The (100) surface of K2NaNbSe4 (I-42m) (12.0 Å film) was studied in LDA (remark: doubtful: it includes the strain energy of another functional's geometry), where its E_surf equals 0.3 J/m2.